First-principles data

Si–N bond cleavage in SiH(OH)₂-NHSiH₃ (a silicon nitride cluster model) by HF₂⁻ with NH₄⁺ in aqueous solution, associative mechanism, 3 additional explicit waters, preformed etchant complex at 1 mol/L | ωB97M-V/C-PCM//B3LYP-D4 (remark: this method missed its lab check; the change with temperature is unreliable; ωB97M-V's Si-N barriers are far below those from measured etch rates) | log10 of the Eyring rate per bond in s⁻¹ (80 °C, 1 mol/L of preassociated etchant) 2.6
beta-Si₃N₄, vacancy–B defect pair (V_N–B_Si), nitrogen site having 3 silicon neighbours, mean distance 1.73 Å, excess of spin-up over spin-down worth 1 μB at charge +1 and 0 μB at charge 0 | HISS (remark: one charge is never the lowest (negative U)) | mass-weighted displacement ΔQ between the charge states (+1/0) 2.88 amu^½ Å | largest displacement of an atom between the charge states (+1/0) 0.36 Å
atomic F adsorbed on Si-terminated NbSi₂(101̄2) precovered with 13.7 Si per nm², in-plane cell area 1.53 nm² | rev-vdW-DF2 (remark: the surface itself rearranges; the layer has a lower arrangement that the search missed) | shortest bond from adsorbate F to surface Si 1.63 Å
NbC in Fm3̄m, [100] tensile deformation with full transverse and shear relaxation | RPBE (remark: not checked against measurements; in r2SCAN an instability sets in before the peak) | engineering tensile strain at the peak stress 15 %
gas-phase dissociative ionization e⁻ + Mg(EtCp)(NH2) → Mg(EtCp)⁺ + NH2 + 2 e⁻ | ωB97M-V//ωB97X-D3(BJ) (remark: not checked against measurements) | thermochemical threshold energy at 0 K 9.96 eV
4H-SiC in P63mc, Mg on Si's site next to Mg on Si's site, in its lowest form at each charge | r2SCAN meta-GGA (remark: the spin is unsure; not checked against measurements) | lowest principal value of the elastic dipole (positive if it expands the crystal) (charge -1, Fermi level at the valence band top) 17.4 eV | middle principal value of the elastic dipole (positive if it expands the crystal) (charge -1, Fermi level at the valence band top) 20.6 eV | highest principal value of the elastic dipole (positive if it expands the crystal) (charge -1, Fermi level at the valence band top) 25.5 eV
amorphous In-Ga-Zn oxide (In:Ga:Zn = 1:4:1), In atom (bonded to 4 O; 3.34 Å from the defect) at an O vacancy (charge 0; the missing O was bonded to 3 Ga; nearest metals Ga at 2.2 Å, Ga at 2.3 Å, Ga at 2.3 Å, Zn at 2.8 Å and Ga at 3.1 Å) | r2SCAN meta-GGA (remark: such values missed their lab check, which had only other elements; a learned potential made the glass; includes a lasting rearrangement of the glass) | quadrupole coupling C_Q of ¹¹⁵In -136 MHz | field-gradient asymmetry η 0.51
surface-fluorinated monoclinic HfO₂(1̄11) (F coverage: 18.3 atoms/nm²), reaction Hf(acnac)3* + F* → Hf vacancy + HfF(acnac)3(g) (acnac = 4-iminopent-2-en-2-olate) at a top Hf atom (originally bonded to 6 F; already out on the surface, 6.3 Å from its lattice site), reconstructed surface, 1.31 nm² cell | r²SCAN+rVV10 (remark: not checked against measurements; crowded by its periodic images; includes a rearrangement of the surface; the surface has many rebuilt forms, and lower ones may exist; the surface is metastable, as it has a lower form) | desorption energy of the etch product 3.98 eV
short-circuited Al/PbTiO₃/Al heterostructure (tetragonal P4mm film, all layers (001)-oriented), N = 16 cation planes, terminations TiO₂ (bottom) and PbO (top), Al electrodes, fcc, in-plane lattice set by the film, sharp interfaces, single domain | LDA on r²SCAN+rVV10 geometries (remark: not checked against measurements; an electrode reconstructed) | energy difference between the polarities (polarized up minus down) 0.19 J/m²
CH₃C(CH)OH(a) → CH₃C(CH)O(a) + H(a) on the Al-terminated (100) face of NiAl | harmonic transition-state theory on optB88-vdW//rev-vdW-DF2 (remark: the same calculation in rev-vdW-DF2 missed its lab check on barriers) | log10 of the forward rate constant in s⁻¹ (200 °C) 11.8 | log10 of the forward rate constant in s⁻¹ (300 °C) 11.9 | log10 of the forward rate constant in s⁻¹ (400 °C) 12.0 | log10 of the backward rate constant in s⁻¹ (300 °C, per site at unit coverages) -3.9
antiferrodistortive SrTiO₃, Os-for-Ti substitution, charge +1, spin 3/2, about C1 symmetry, nucleus: O with 1 Os at 1.93 Å, 1 Ti at 2.05 Å and 2 Sr at 2.66 to 2.76 Å, 1.93 Å from the atom with the most spin, mean of 2 alike | HSE06 hybrid DFT (remark: some of the distortion may be the host's own) | isotropic ¹⁷O hyperfine coupling a -3.00 MHz | axial ¹⁷O hyperfine coupling b (A∥ = a + 2b) 4.42 MHz | quadrupole coupling eQVzz/h of ¹⁷O -4.16 MHz | field-gradient asymmetry η 0.03 | net spin on the atom (in its Voronoi cell) 0.160 electrons | net s spin on the atom (in its PAW sphere) 0.002 electrons
CH₃CH(CH₃)CH(CH₃)CH₃(ads) → CH₃CH(CH₃)C(CH₃)CH₃(ads) + H(ads) on RuAl(110) with mixed Al/Ru termination | harmonic transition-state theory on rev-vdW-DF2 (remark: this method missed its lab check on barriers) | log10 of the forward rate constant in s⁻¹ (200 °C) 3.6 | log10 of the forward rate constant in s⁻¹ (300 °C) 5.2 | log10 of the forward rate constant in s⁻¹ (400 °C) 6.3 | log10 of the backward rate constant in s⁻¹ (300 °C, per site at unit coverages) 6.8 | log10 of the reaction probability per collision from the gas (300 °C) -4.6
rutile GeO₂ (P42/mnm) with a 2.08% Si fraction on the Ge sublattice (7.5×10²⁰ cm⁻³), periodic arrangement of neutral dopant atoms, cell size and shape as in the undoped r2SCAN bulk | r2SCAN meta-GGA (remark: not checked against measurements) | mean linear lattice strain if the cell were freed -0.118 % | lattice strain along c if the cell were freed -0.147 % | lattice strain perpendicular to c if the cell were freed -0.104 % | linear lattice strain per dopant density -1.58 Å³ | calculated change in the band gap from the dopants' lattice strain alone 0.051 eV
wurtzite ZnO in P63mc, N on O's site next to Na on Zn's site, charge -1, C3v symmetry, atom: the defect's N, with 3 Zn and 1 Na as neighbours | r2SCAN meta-GGA | single-atom (Einstein) wavenumber (stiffest axis, with all other atoms held) 586 cm-1 | single-atom (Einstein) wavenumber (middle axis, with all other atoms held) 585 cm-1 | single-atom (Einstein) wavenumber (softest axis, with all other atoms held) 384 cm-1
In-Ga-O in the amorphous phase (In:Ga at. ratio 1:2), O atom (neighbours Ga at 1.97 Å (which has 5 O), In at 2.15 Å (5 O), Ga at 2.15 Å (6 O), In at 2.28 Å (6 O)), melt-quench model no. 1, without defects, 1 eV smearing, energy calibration from the experimental ZnO peak position | r²SCAN with a full core hole (remark: not checked against measurements; a learned potential made the glass) | peak cross-section of the O K-edge absorption (1st of 4 peaks) 1.01 Mb | peak cross-section of the O K-edge absorption (2nd of 4 peaks) 1.04 Mb | peak cross-section of the O K-edge absorption (3rd of 4 peaks) 0.62 Mb | peak cross-section of the O K-edge absorption (4th of 4 peaks) 0.52 Mb
monoclinic HfO₂ in P2₁/c, Nb–Al defect pair (Nb_Hf–Al_Hf), charge -1, spin 1/2, about C1 symmetry, nucleus: O with 1 Nb at 2.02 Å and 2 Hf at 2.08 to 2.12 Å, 2.02 Å from the atom with the most spin | r²SCAN on HSE06 geometries (remark: in a test radical the isotropic part was over 25% off the all-electron value) | isotropic ¹⁷O hyperfine coupling a 0.15 MHz | axial ¹⁷O hyperfine coupling b (A∥ = a + 2b) -3.50 MHz
an O vacancy holding one H in amorphous In-Si-Zn oxide (In:Si:Zn = 3:1:2), mean over sites | HSE06 hybrid DFT (remark: a learned potential made the glass; not checked against measurements; leaves out levels buried in the valence band, so may be too shallow; some of its traps are shallow in r2SCAN, and may ionise in a larger cell) | filled Kohn-Sham defect level relative to the conduction band minimum (charge -1) -0.86 eV
α-cristobalite SiO₂(101) surface with 4.9 single silanol groups/nm², reaction O-AlMe(OiPr)* + NH3 → O-AlMe(NH2)* + iPrOH (co-reactant's ligand exchange; following O-H* + AlMe2(OiPr) → O-AlMe(OiPr)* + CH4; the grafted Al is bonded to one O and one OH of the surface), in-plane supercell area of 1.63 nm² | RPBE//r²SCAN+rVV10 (remark: not checked against measurements; includes a rearrangement of the surface) | adsorption energy before reaction (negative if bound) -0.63 eV
clean TiN(100) slab, N atom (bonded to 2 C and Sn; N-C 1.44 to 1.45 Å, N-Sn 2.03 Å; one of 2 alike) of intact adsorbed Sn(NMe2)4, adsorbed at a surface density of 0.86 × 10¹⁴ per cm² | PBEsol ΔSCF on r²SCAN+rVV10 geometries (remark: its lab check passed, but had no case like this; at best metastable, as a reacted form is lower; the hole is probably overscreened in this small cell) | core-level N 1s binding energy (from the Fermi level, calibrated to one measured line) 399.20 eV | core-level N 1s binding-energy shift (relative to the substrate's own line) 1.76 eV
Ga-Zn-O in the amorphous phase (Ga:Zn at. ratio 1:1), Ga atom (bonded to 4 O; 2.38 Å from the defect) at interstitial H (charge +1; as a hydroxyl; nearest metals Ga at 2.4 Å, Zn at 2.6 Å, Zn at 2.6 Å, Ga at 2.6 Å and Zn at 2.7 Å) | r2SCAN meta-GGA (remark: not checked against measurements; a learned potential made the glass; without the cell's charged background, about 0.2 eV higher per unit of positive charge; with the core hole its sign may differ) | initial-state Ga 1s binding-energy shift (relative to its element's mean in the defect-free film) 0.87 eV | initial-state Ga 1s binding-energy shift (relative to the same atom without the defect) 0.55 eV
GaN(101̄0) with one OH on each surface Ga atom and one H on each surface N atom, Cl atom (bonded to Ga of the surface; accepting an H bond from O) of reacted SiMe3Cl (split into C3H10OSi (with OH from the slab, with no bond to the surface) and Cl (on Ga)), adsorbed at a surface density of 1.01 × 10¹⁴ per cm² | r²SCAN+rVV10 (remark: other products may be lower) | bond length Cl-Ga (to the surface) 2.19 Å | hydrogen-bond length from H to its acceptor (accepted from O) 2.54 Å | height above the adsorbate-free surface's top heavy atom 0.4 Å
Si₀.₅Ge₀.₅(100)-(2×1):H (one H bonded to each dimer atom), band of the Si-H stretch of SiH bonded to Ge and two Si (mixed with the Si-H stretch of SiH bonded to two Ge and Si; Si-H stretch of SiH bonded to three Ge; one mode per cell), in-plane cell area of 1.2 nm² | GGA-PBEsol (remark: one random arrangement of the alloy) | mean length of the stretching bonds 1.507 Å
MoH2Cp2 adsorbed on Mo(321) precovered with 10.8 NH per nm², in-plane cell area 1.67 nm² | optB88-vdW//rev-vdW-DF2 (remark: the same calculation in rev-vdW-DF2 missed its lab check on clean surfaces; a pose with a barely broken bond is lower; an adsorbed state may be short-lived; an adsorbate's ring lies on the surface, and has nearly left its metal; it may split as it lands; it binds differently on the clean surface) | change in adsorption energy from the clean surface (positive if weaker) 3.67 eV
oxidation of the Si-H bond of SiH₂(SiH₃)-H by H₂O₂ in HCl-containing aqueous solution, SiH₂(SiH₃)-H modelling Si, 3 additional explicit water molecules, 1 M preassociated etchant, single-step oxidation | DLPNO-CCSD(T)/CBS//B3LYP-D4 plus ωB97M-V/SMD solvation (remark: this method missed its lab check; the change with temperature is unreliable) | log10 of the Eyring rate per bond in s⁻¹ (80 °C, 1 mol/L of preassociated etchant) -7.8
reaction Ti(N(CH3)2)3(Cp)* → Ti(N(CH3)2)3* + (Cp)* on Si/Ti-terminated C54-TiSi2(131) (axes a < b < c) | harmonic transition-state theory on optB88-vdW//rev-vdW-DF2 (remark: the same calculation in rev-vdW-DF2 missed its lab check on barriers; an adsorbate's ring lies on the surface, and has nearly left its metal) | log10 of the forward rate constant in s⁻¹ (200 °C) 10.6 | log10 of the forward rate constant in s⁻¹ (300 °C) 10.9 | log10 of the forward rate constant in s⁻¹ (400 °C) 11.1
gaseous AlCl(NEtMe), name: chloro(ethylmethylamido)aluminium | binary-encounter-Bethe (BEB) theory on G0W0 levels//ωB97X-D3(BJ) (remark: this method missed its lab check) | peak total electron-impact ionization cross section 18.1 Å²
SiH₃SiH₂/IrSi(011) (b < a < c setting, Si-terminated) with 8.9 Cl/nm² preadsorbed, in-plane cell area 1.57 nm² | rev-vdW-DF2 | net Bader charge on the adsorbate 0.70 e | work function change on adsorption -0.19 eV | highest harmonic wavenumber of the adsorbate 2199 cm-1
N on Si's site near the interface of pseudomorphic Si0.75Ge0.25 on Si(001), 0.3 Å into the Si0.75Ge0.25 from interface 1 | HSE06 hybrid DFT (remark: one site in one model; this method missed its lab check) | transition level above valence band of Si0.75Ge0.25 (+1/0) 0.04 eV | transition level above valence band of Si0.75Ge0.25 (0/-1) 0.58 eV
amorphous Ga-Zn oxide (Ga:Zn = 1:5), O atom (bonded to 4 Zn; 3.74 Å from the defect) (the higher in coupling of 2 such) at an O vacancy (charge 0; the missing O was bonded to 4 Zn; nearest metals Zn at 1.5 Å, Zn at 1.5 Å, Zn at 1.9 Å, Zn at 2.4 Å and Zn at 3.4 Å) | LAK on r²SCAN geometries (remark: such values missed their lab check; a learned potential made the glass; the sign means little, as η is near 1) | quadrupole coupling C_Q of ¹⁷O 0.76 MHz
complexation reaction [Sb(OH)₃] + H₄SiO₄ ⇌ [Sb(H₃SiO₄)(OH)₂] + H₂O in aqueous medium, ligand, in any protonation state: silicate | PBE0-D3(BJ)/SMD//B3LYP-D4 with no outer waters (remark: not checked against measurements, and ωB97M-V/SMD's mean absolute error on binding constants is 9.3 log units) | log10 of the equilibrium constant at 25 °C 0.4
bixbyite In2O3 in Ia-3, Mg on In's site next to Si on In's site, charge +1, spin 1/2, on the In site with 6 O at a mean 2.18 Å and the In site with 6 O at a mean 2.19 Å, about C1 symmetry, nucleus: O with 4 In at 2.13 to 2.23 Å, 2.67 Å from the atom with the most spin | DD-PBE0 on HSE06 geometries (remark: a lower, rearranged state exists) | isotropic ¹⁷O hyperfine coupling a -4.53 MHz | axial ¹⁷O hyperfine coupling b (A∥ = a + 2b) -7.49 MHz | quadrupole coupling eQVzz/h of ¹⁷O 0.83 MHz | net spin on the atom (in its Voronoi cell) 0.038 electrons
In-Zn-O in the amorphous phase (In:Zn at. ratio 1:2), Zn atom (neighbours O at 1.94, 1.97, 2.08 and 2.22 Å; H at 1.75 Å; nearest metal Zn at 2.81 Å; 1.75 Å from the defect) at interstitial H (charge -1; as H on metal; nearest metals Zn at 1.8 Å, In at 2.0 Å, In at 2.1 Å, Zn at 2.9 Å and Zn at 2.9 Å) | LAK ΔSCF on r²SCAN geometries (remark: not checked against measurements; a learned potential made the glass; usually not the lowest form at this charge; includes a lasting rearrangement of the glass; without the cell's charged background, about 0.2 eV higher per unit of positive charge) | core-level Zn 2p binding-energy shift (relative to its element's mean in the defect-free film) 0.00 eV